Task: estimate the ωB97M-V//r2SCAN+rVV10 result for H2O adsorbed on amorphous InGaZnO4 with 6.9 OH per nm² (coverage 0.86 per nm², intact) (remark: not checked against measurements; one small patch, and a learned potential made the glass; the surface is metastable, as it has a lower form).
Answer: binding energy to the surface (negative if bound) -0.98 eV

Q: What does ωB97M-V//r2SCAN+rVV10 give for TiI4 adsorbed on hydroxylated anatase TiO2(001), with 4.7 terminal OH per nm² (coverage 0.78 per nm², intact) (remark: not checked against measurements; the real surface's reconstruction is left out)?
A: The binding energy to the surface (negative if bound) is -1.02 eV.

Q: What does RPBE-D3//r2SCAN+rVV10 give for CF3 on the 2×1 reconstructed Si(100) surface terminated by one Cl per dimer atom (molecularly adsorbed at 0.85 per nm²) (remark: not checked against measurements; a bond of the surface opens)?
A: The binding energy to the surface (negative if bound) is -0.08 eV.

Task: estimate the rev-vdW-DF2//r2SCAN+rVV10 result for CH3F adsorbed on amorphous Al2O3 with 7.2 OH per nm² (coverage 0.90 per nm², intact) (remark: not checked against measurements; one small patch, and a learned potential made the glass; the surface is metastable, as it has a lower form).
Answer: binding energy to the surface (negative if bound) -0.53 eV

Task: estimate the optB88-vdW//rev-vdW-DF2 result for CHCCHCO* on Co(0001) (remark: the same calculation in rev-vdW-DF2 missed its lab check).
Answer: ΔE_ads (negative for stable adsorption) -3.68 eV and energy of formation from CH4(g), H2O(g) and H2(g) 4.75 eV

Q: What does r2SCAN+rVV10//rev-vdW-DF2 give for Ru(tmm)(CO)3 adsorbed on Ru(10-15) (tmm: trimethylenemethane) (remark: the same calculation in rev-vdW-DF2 missed its lab check)?
A: The ΔE_ads (negative for stable adsorption) is -5.42 eV and the formation energy referenced to solid Ru and gas-phase CH4, H2O and H2 is 6.12 eV.

Task: estimate the r2SCAN+rVV10 result for Mo(NMe2)4 adsorbed on amorphous Si3N4 with 4.3 NH2 and 4.3 NH per nm² (molecularly adsorbed at 0.86 per nm²) (remark: not checked against measurements; partly dissociated, with a bond stretched by over 18%; one small patch, and a learned potential made the glass; the surface is metastable, as it has a lower form; a bond of the surface opens).
Answer: binding energy to the surface (negative if bound) -1.30 eV

Q: What does r2SCAN+rVV10//rev-vdW-DF2 give for SiI3N(CH3)2/NbSi2(10-12) (Si-terminated) (remark: the same calculation in rev-vdW-DF2 missed its lab check)?
A: The ΔE_ads (negative for stable adsorption) is -1.03 eV and the formation energy against CH4(g), NH3(g), SiH4(g), HI(g) and H2(g) is -1.56 eV.

Task: estimate the RPBE//rev-vdW-DF2 result for SiO adsorbed on Co/Si-terminated CoSi(100) (remark: the same calculation in rev-vdW-DF2 missed its lab check).
Answer: ΔE_ads (negative for stable adsorption) -1.96 eV and energy of formation from H2O(g), SiH4(g) and H2(g) -0.60 eV

Task: estimate the r2SCAN+rVV10//rev-vdW-DF2 result for N2* on Rh(211) (remark: the same calculation in rev-vdW-DF2 missed its lab check; the slab's lower magnetic state isn't used).
Answer: ΔE_ads (negative for stable adsorption) -0.94 eV and energy of formation from NH3(g) and H2(g) 1.05 eV

Q: What does r2SCAN+rVV10 give for pyridine adsorbed on bare NiSi(010), in the setting Pnma, whose b is the shortest axis (molecularly adsorbed at 0.89 per nm²) (remark: not checked against measurements; the thin slab distorts; the surface is metastable, as it has a lower form)?
A: The binding energy to the surface (negative if bound) is -2.24 eV.

Q: What does RPBE//rev-vdW-DF2 give for IrF5(ads) on IrAl(110) with Al/Ir termination (remark: the same calculation in rev-vdW-DF2 missed its lab check; some starts fell apart, so it may be short-lived)?
A: The ΔE_ads (negative for stable adsorption) is -4.63 eV and the formation energy, ΔE_form, using solid Ir, HF gas and H2 gas as references is 1.48 eV.

Task: estimate the rev-vdW-DF2 result for SiCl3CH3/CoSi2(111) (Si-terminated) (remark: this method missed its lab check).
Answer: ΔE_ads (negative for stable adsorption) -0.41 eV and formation energy with CH4(g), SiH4(g), HCl(g) and H2(g) as reference species -2.79 eV

Task: estimate the RPBE-D3//r2SCAN+rVV10 result for Mo(CO)6 on hydroxyl-covered monoclinic HfO2 (-111) with μ1-OH, bridging OH and H2O densities of 2.3, 2.3 and 2.3 nm⁻², respectively (molecularly adsorbed at 0.76 per nm²) (remark: not checked against measurements).
Answer: binding energy to the surface (negative if bound) -0.48 eV

Task: estimate the rev-vdW-DF2//r2SCAN+rVV10 result for atomic Cl adsorbed on GaAs(100)-(2×2), ending in As dimers with one H each (areal density of adsorbates: 0.78 nm⁻²) (remark: not checked against measurements; a bond of the surface opens).
Answer: binding energy to the surface (negative if bound) -2.20 eV and binding energy relative to ½ Cl2 (negative = more stable than ½ Cl2) -0.79 eV

Q: What does optB88-vdW//rev-vdW-DF2 give for H2(ads) on HfN(100) with Hf/N termination (remark: the same calculation in rev-vdW-DF2 missed its lab check; the program warned about an electronic state)?
A: The ΔE_ads (negative for stable adsorption) is -0.16 eV.